Computed values

Within rev-vdW-DF2, the reaction CNH2* → NH2* + C* on N-terminated ε-TaN(10-11) is found to have a stretched C-N bond length in the TS geometry (bond breaking) of 2.20 Å, a ν‡ (magnitude of the imaginary frequency, fixed slab) of 418 cm⁻¹, a net Bader charge on the adsorbate in the activated complex of -1.42 e and a ΔZPE‡ (forward) of -0.09 eV.